r2SCAN + SOC gives Na2ZrPoO6 [R-3, rhombohedral] a spin splitting of the valence band of 0.00 meV, a k-linear spin-splitting coefficient of the valence band of 0.00 eV Å, a spin splitting of the conduction band of 0.00 meV and a spin-splitting coefficient α for conduction electrons of 0.00 eV Å.

r²SCAN gives CaMoON2 [P1, triclinic] an average Ca Bader charge of 1.58 e, an average Mo Bader charge of 2.41 e, an average O Bader charge of -1.28 e and an average N Bader charge of -1.35 e.

r2SCAN+U shifted to the HSE06 gap predicts that Li2V2(PO4)3 [P21/c, monoclinic] has a b-axis refractive index at 589 nm of 0.96, a refractive index (589 nm, 12° from c) of 1.44 and a refractive index at 589 nm in a direction 23° from the a axis of 1.54.

r²SCAN predicts that CaBiUO2 [I4mm] has a cell volume per atom of 20.7 A^3/atom.